Computed values

initially bare tetragonal SrTiO3(001), TiO2-ended, after replacing 5.0 O per nm² by 2 Br each, 1.21 nm² cell
functional: r²SCAN+rVV10
remark: a rebuilt layer, which a real surface needn't reach
mean QTAIM (Bader) atomic charge in the starting surface, surface Ti subsequently bonded to 1 added Br: 2.31 e
final-state mean Bader charge of surface titanium bonded to 1 added Br: 2.30 e
pre-modification average Ti–O back-bond distance (bonds that remain unbroken) at surface Ti sites that bind 1 added Br: 1.940 Å
mean Ti–O back-bond length after modification, intact back bonds of surface Ti bonded to 1 added Br: 1.934 Å